| Crystal | Symmetry | System | Method | Result |
|---|---|---|---|---|
| Sc7Cl12 | R-3 | In substituting for Sc (6-fold site), 1 in 14 | r2SCAN meta-GGA | unit-cell edge length a 13.01 angstrom; unit-cell parameter c 9.305 angstrom; avg. dopant–NN distance (6 neighbors) 2.973 angstrom; volumetric strain based on volume per atom 7.485 % |
| monoclinic ZrO2 | P21/c | Pt substituting for Zr, 1 in 8 | HSE06 hybrid DFT | unit-cell edge length a 5.158 angstrom; b lattice parameter 5.134 angstrom; unit-cell parameter c 5.346 angstrom; avg. dopant–NN distance (7 neighbors) 2.160 angstrom; volumetric strain based on volume per atom -0.514 % |
| IrAl₃ | No. 62 | - | GGA-PBEsol | unit-cell edge length a 7.085 angstrom; b lattice parameter 7.634 angstrom; unit-cell parameter c 4.677 angstrom |
| lanthanum vanadate | No. 88 | - | HSE06 hybrid DFT | unit-cell edge length a 5.185 angstrom; unit-cell parameter c 11.95 angstrom; ρ 5.250 g/cm^3; mean NN distance 1.840 angstrom; minimum distance between any two atoms 1.706 angstrom |
| MoBiF6 | R-3 | - | r2SCAN meta-GGA | unit-cell edge length a 5.387 angstrom; unit-cell parameter c 15.47 angstrom; ρ 5.368 g/cm^3; mean NN distance 2.082 angstrom; minimum distance between any two atoms 2.055 angstrom |
| wurtzite ZnSe | P63mc | Sb substituting for Se, 1 in 18 | r2SCAN meta-GGA | unit-cell edge length a 4.007 angstrom; unit-cell parameter c 6.633 angstrom; avg. dopant–NN distance (4 neighbors) 2.573 angstrom; volumetric strain based on volume per atom 1.305 % |
| MoSeTe | No. 44 | Se-site As (As_Se) (site 2 of 2), 1 in 8 | r2SCAN+rVV10 | unit-cell edge length a 3.434 angstrom; b lattice parameter 27.07 angstrom; unit-cell parameter c 5.927 angstrom; avg. dopant–NN distance (3 neighbors) 2.519 angstrom; volumetric strain based on volume per atom -1.235 % |
| Mg4Pd5Bi4 | R3m | In substituting for Mg (13-fold site), 6.25% In | r2SCAN meta-GGA | unit-cell edge length a 4.619 angstrom; unit-cell parameter c 44.96 angstrom; avg. dopant–NN distance (13 neighbors) 3.080 angstrom; volumetric strain based on volume per atom 0.385 % |
| Sc2SbTe | R-3m | - | r2SCAN meta-GGA | unit-cell edge length a 4.160 angstrom; unit-cell parameter c 20.46 angstrom |
| TaAu₅ | No. 38 | - | GGA-PBEsol | unit-cell edge length a 4.782 angstrom; b lattice parameter 2.816 angstrom; unit-cell parameter c 15.15 angstrom; ρ 18.98 g/cm^3; mean NN distance 2.816 angstrom; minimum distance between any two atoms 2.816 angstrom |
| α-Sn | Fd-3m | Pd substituting for Sn, 1 in 32 | r2SCAN meta-GGA | unit-cell edge length a 6.534 angstrom; avg. dopant–NN distance (4 neighbors) 2.602 angstrom; volumetric strain based on volume per atom -1.529 % |
| Hf₄AlP | No. 97 | Hf-site Nb (Nb_Hf), 1 in 16 | r2SCAN meta-GGA | unit-cell edge length a 6.558 angstrom; unit-cell parameter c 5.183 angstrom; avg. dopant–NN distance (15 neighbors) 3.154 angstrom; volumetric strain based on volume per atom -0.960 % |
| WMoS₄ | No. 8 | - | r2SCAN+D3(BJ) | unit-cell edge length a 5.491 angstrom; b lattice parameter 3.170 angstrom; unit-cell parameter c 24.75 angstrom |
| Cd₂Hg₂SeTe₃ | No. 38 | - | r2SCAN meta-GGA | unit-cell edge length a 4.579 angstrom; b lattice parameter 9.148 angstrom; unit-cell parameter c 12.90 angstrom |
| magnesium orthosilicate | No. 36 | Mg-site Nb (Nb_Mg) (4-fold site), 1 in 12 | HSE06 hybrid DFT | unit-cell edge length a 2.767 angstrom; b lattice parameter 9.498 angstrom; unit-cell parameter c 9.423 angstrom; volumetric strain based on volume per atom 2.318 % |
| GaAl2AsSb2 | P3m1 | - | r2SCAN meta-GGA | unit-cell edge length a 4.236 angstrom; unit-cell parameter c 20.94 angstrom |